Calculated properties

Q: What does scalar-relativistic r²SCAN give for an isolated neutral K–Sn atom pair (pair potential normalized to the Coulomb repulsion of the bare nuclei, lowest electronic state obtained) (remark: not checked against measurements)?
A: The ratio of the interatomic potential to the unscreened nuclear Coulomb repulsion at 1.2 Å is 0.00658, the ratio of the interatomic potential to the unscreened nuclear Coulomb repulsion at 1.3 Å is 0.00494, the ratio of the interatomic potential to the unscreened nuclear Coulomb repulsion at 1.4 Å is 0.00368, the ratio of the interatomic potential to the unscreened nuclear Coulomb repulsion at 1.5 Å is 0.00274, the ratio of the interatomic potential to the unscreened nuclear Coulomb repulsion at 1.6 Å is 0.00203 and the ratio of the interatomic potential to the unscreened nuclear Coulomb repulsion at 1.8 Å is 0.00113.

Task: estimate the scalar-relativistic r²SCAN result for an isolated pair of neutral As and In atoms (lowest electronic state found, the interaction energy over the bare nuclei's repulsion) (remark: not checked against measurements).
Answer: ratio of the interatomic potential to the unscreened nuclear Coulomb repulsion at 0.7 Å 0.0234, ratio of the interatomic potential to the unscreened nuclear Coulomb repulsion at 0.8 Å 0.0164, ratio of the interatomic potential to the unscreened nuclear Coulomb repulsion at 0.9 Å 0.0113, ratio of the interatomic potential to the unscreened nuclear Coulomb repulsion at 1 Å 0.00768, ratio of the interatomic potential to the unscreened nuclear Coulomb repulsion at 1.1 Å 0.00524 and ratio of the interatomic potential to the unscreened nuclear Coulomb repulsion at 1.2 Å 0.00361

Task: estimate the scalar-relativistic r²SCAN result for an isolated neutral Tc–Pd atom pair (pair potential normalized to the Coulomb repulsion of the bare nuclei, lowest electronic state obtained) (remark: not checked against measurements).
Answer: ratio of the interatomic potential to the unscreened nuclear Coulomb repulsion at 0.3 Å 0.122, ratio of the interatomic potential to the unscreened nuclear Coulomb repulsion at 0.35 Å 0.0977, ratio of the interatomic potential to the unscreened nuclear Coulomb repulsion at 0.4 Å 0.0768, ratio of the interatomic potential to the unscreened nuclear Coulomb repulsion at 0.45 Å 0.0612, ratio of the interatomic potential to the unscreened nuclear Coulomb repulsion at 0.5 Å 0.0499 and ratio of the interatomic potential to the unscreened nuclear Coulomb repulsion at 0.6 Å 0.0342

Q: What does scalar-relativistic r²SCAN give for an isolated neutral Sc–Ir atom pair (pair potential normalized to the Coulomb repulsion of the bare nuclei, lowest electronic state obtained) (remark: not checked against measurements)?
A: The ratio of the interatomic potential to the unscreened nuclear Coulomb repulsion at 0.3 Å is 0.118, the ratio of the interatomic potential to the unscreened nuclear Coulomb repulsion at 0.35 Å is 0.0919, the ratio of the interatomic potential to the unscreened nuclear Coulomb repulsion at 0.4 Å is 0.0720, the ratio of the interatomic potential to the unscreened nuclear Coulomb repulsion at 0.45 Å is 0.0569, the ratio of the interatomic potential to the unscreened nuclear Coulomb repulsion at 0.5 Å is 0.0455 and the ratio of the interatomic potential to the unscreened nuclear Coulomb repulsion at 0.6 Å is 0.0302.

Task: estimate the scalar-relativistic r²SCAN result for an isolated neutral Ar–Au atom pair (pair potential normalized to the Coulomb repulsion of the bare nuclei, lowest electronic state obtained) (remark: not checked against measurements).
Answer: ratio of the interatomic potential to the unscreened nuclear Coulomb repulsion at 2.2 Å 9.16e-05, ratio of the interatomic potential to the unscreened nuclear Coulomb repulsion at 2.4 Å 4.27e-05, ratio of the interatomic potential to the unscreened nuclear Coulomb repulsion at 2.6 Å 1.87e-05, ratio of the interatomic potential to the unscreened nuclear Coulomb repulsion at 2.8 Å 6.14e-06 and ratio of the interatomic potential to the unscreened nuclear Coulomb repulsion at 3 Å -5.7e-07

Task: estimate the scalar-relativistic r²SCAN result for an isolated neutral K–Hf atom pair (pair potential normalized to the Coulomb repulsion of the bare nuclei, lowest electronic state obtained) (remark: not checked against measurements).
Answer: ratio of the interatomic potential to the unscreened nuclear Coulomb repulsion at 0.7 Å 0.0208, ratio of the interatomic potential to the unscreened nuclear Coulomb repulsion at 0.8 Å 0.0145 and ratio of the interatomic potential to the unscreened nuclear Coulomb repulsion at 0.9 Å 0.0101

Task: estimate the scalar-relativistic r²SCAN result for an isolated pair of neutral Ca and Ta atoms (lowest electronic state found, the interaction energy over the bare nuclei's repulsion) (remark: not checked against measurements).
Answer: ratio of the interatomic potential to the unscreened nuclear Coulomb repulsion at 0.7 Å 0.0204, ratio of the interatomic potential to the unscreened nuclear Coulomb repulsion at 0.8 Å 0.0139 and ratio of the interatomic potential to the unscreened nuclear Coulomb repulsion at 0.9 Å 0.00954

Q: What does scalar-relativistic r²SCAN give for an isolated neutral Cs–Lu atom pair (pair potential normalized to the Coulomb repulsion of the bare nuclei, lowest electronic state obtained) (remark: not checked against measurements)?
A: The ratio of the interatomic potential to the unscreened nuclear Coulomb repulsion at 1.5 Å is 0.00119, the ratio of the interatomic potential to the unscreened nuclear Coulomb repulsion at 1.6 Å is 0.000900, the ratio of the interatomic potential to the unscreened nuclear Coulomb repulsion at 1.8 Å is 0.000516, the ratio of the interatomic potential to the unscreened nuclear Coulomb repulsion at 2 Å is 0.000292, the ratio of the interatomic potential to the unscreened nuclear Coulomb repulsion at 2.2 Å is 0.000160 and the ratio of the interatomic potential to the unscreened nuclear Coulomb repulsion at 2.4 Å is 8.26e-05.

Task: estimate the scalar-relativistic r²SCAN result for an isolated neutral Fe–Ga atom pair (pair potential normalized to the Coulomb repulsion of the bare nuclei, lowest electronic state obtained) (remark: not checked against measurements).
Answer: ratio of the interatomic potential to the unscreened nuclear Coulomb repulsion at 1.2 Å 0.00373, ratio of the interatomic potential to the unscreened nuclear Coulomb repulsion at 1.3 Å 0.00248, ratio of the interatomic potential to the unscreened nuclear Coulomb repulsion at 1.4 Å 0.00162, ratio of the interatomic potential to the unscreened nuclear Coulomb repulsion at 1.5 Å 0.00103, ratio of the interatomic potential to the unscreened nuclear Coulomb repulsion at 1.6 Å 0.000611 and ratio of the interatomic potential to the unscreened nuclear Coulomb repulsion at 1.8 Å 0.000117

Q: What does scalar-relativistic r²SCAN give for an isolated neutral Nb–Hf atom pair (pair potential normalized to the Coulomb repulsion of the bare nuclei, lowest electronic state obtained) (remark: not checked against measurements; lacks spin-orbit coupling, which matters here)?
A: The ratio of the interatomic potential to the unscreened nuclear Coulomb repulsion at 1.8 Å is 7.16e-06, the ratio of the interatomic potential to the unscreened nuclear Coulomb repulsion at 2 Å is -0.000109 and the ratio of the interatomic potential to the unscreened nuclear Coulomb repulsion at 2.2 Å is -0.000149.

Q: What does scalar-relativistic r²SCAN give for an isolated neutral Rb–Mo atom pair (pair potential normalized to the Coulomb repulsion of the bare nuclei, lowest electronic state obtained) (remark: not checked against measurements; the basis may hold a barely bound electron too tightly)?
A: The ratio of the interatomic potential to the unscreened nuclear Coulomb repulsion at 0.35 Å is 0.101.

Task: estimate the scalar-relativistic r²SCAN result for an isolated neutral Ru–Pt atom pair (pair potential normalized to the Coulomb repulsion of the bare nuclei, lowest electronic state obtained) (remark: not checked against measurements).
Answer: ratio of the interatomic potential to the unscreened nuclear Coulomb repulsion at 0.4 Å 0.0629, ratio of the interatomic potential to the unscreened nuclear Coulomb repulsion at 0.45 Å 0.0491, ratio of the interatomic potential to the unscreened nuclear Coulomb repulsion at 0.5 Å 0.0387, ratio of the interatomic potential to the unscreened nuclear Coulomb repulsion at 0.6 Å 0.0253, ratio of the interatomic potential to the unscreened nuclear Coulomb repulsion at 0.7 Å 0.0170 and ratio of the interatomic potential to the unscreened nuclear Coulomb repulsion at 0.8 Å 0.0113

Q: What does scalar-relativistic r²SCAN give for an isolated neutral S–V atom pair (pair potential normalized to the Coulomb repulsion of the bare nuclei, lowest electronic state obtained) (remark: not checked against measurements)?
A: The ratio of the interatomic potential to the unscreened nuclear Coulomb repulsion at 0.5 Å is 0.0748, the ratio of the interatomic potential to the unscreened nuclear Coulomb repulsion at 0.6 Å is 0.0533 and the ratio of the interatomic potential to the unscreened nuclear Coulomb repulsion at 0.7 Å is 0.0390.

Q: What does scalar-relativistic r²SCAN give for an isolated pair of neutral Co and Au atoms (lowest electronic state found, the interaction energy over the bare nuclei's repulsion) (remark: not checked against measurements)?
A: The ratio of the interatomic potential to the unscreened nuclear Coulomb repulsion at 0.35 Å is 0.0865, the ratio of the interatomic potential to the unscreened nuclear Coulomb repulsion at 0.4 Å is 0.0670, the ratio of the interatomic potential to the unscreened nuclear Coulomb repulsion at 0.45 Å is 0.0530, the ratio of the interatomic potential to the unscreened nuclear Coulomb repulsion at 0.5 Å is 0.0424, the ratio of the interatomic potential to the unscreened nuclear Coulomb repulsion at 0.6 Å is 0.0272 and the ratio of the interatomic potential to the unscreened nuclear Coulomb repulsion at 0.7 Å is 0.0173.

Task: estimate the scalar-relativistic r²SCAN result for an isolated neutral Cd–Ta atom pair (pair potential normalized to the Coulomb repulsion of the bare nuclei, lowest electronic state obtained) (remark: not checked against measurements).
Answer: ratio of the interatomic potential to the unscreened nuclear Coulomb repulsion at 0.9 Å 0.00739 and ratio of the interatomic potential to the unscreened nuclear Coulomb repulsion at 1 Å 0.00509

Task: estimate the scalar-relativistic r²SCAN result for an isolated neutral Ga–Bi atom pair (pair potential normalized to the Coulomb repulsion of the bare nuclei, lowest electronic state obtained) (remark: not checked against measurements; lacks spin-orbit coupling, which matters here).
Answer: ratio of the interatomic potential to the unscreened nuclear Coulomb repulsion at 1.1 Å 0.00398, ratio of the interatomic potential to the unscreened nuclear Coulomb repulsion at 1.2 Å 0.00274, ratio of the interatomic potential to the unscreened nuclear Coulomb repulsion at 1.3 Å 0.00189, ratio of the interatomic potential to the unscreened nuclear Coulomb repulsion at 1.4 Å 0.00131, ratio of the interatomic potential to the unscreened nuclear Coulomb repulsion at 1.5 Å 0.000893 and ratio of the interatomic potential to the unscreened nuclear Coulomb repulsion at 1.6 Å 0.000600